{"compound": "first transition state in the aqueous cleavage of the Si-O bond of Si(OSiH3)2(CH3)-OSiH3 (a cluster model of a low-k organosilicate) by NH2OH (by its O)", "system": "3 further explicit waters, etchant at 1 mol/L, associative path; at this point: Si-O forms", "method": "ωB97M-V/SMD//B3LYP-D4", "WBI of the Si–O bond to the leaving group": 0.63, "intrinsic atomic orbital (IAO) charge on the Si center [e]": 1.77, "charge of the departing O atom in the intrinsic atomic orbital basis [e]": -1.01, "WBI of the forming Si–O bond": 0.19}